{"compound": "tetragonal zirconium tantalum carbide (ZrTaC2)", "space_group": "P4/mmm", "method": "PW91", "remark": "doubtful: it includes the strain energy of another functional's geometry", "energy relative to the composition-weighted average of TaC and ZrC in their Fm-3m forms [meV atom⁻¹]": -5.673}